With transition-state theory on rev-vdW-DF2//r2SCAN+rVV10 (no better than guessing on published processes), we obtain for the initial uptake of HfI4 after the inhibitor butylphosphonic acid (100 Pa; a full layer wherever it stays) on clean ruthenium (0001) versus OH-terminated amorphous HfO2 (6.7 OH/nm²) (gas-phase precursor at a pressure of 10 Pa) (remark: this method missed its lab check on sticking probabilities; first steps on ideal surfaces, not a film's selectivity; one patch of a glass that a learned potential made; this approach missed its lab check on selectivity; uptake on HfO2 is rough; uptake on Ru(0001) may be too low) a decadic logarithm of the uptake rate ratio r(Ru(0001))/r(HfO2) at 150 °C of -43.4 and a decadic logarithm of the uptake rate ratio r(Ru(0001))/r(HfO2) at 250 °C of -35.1.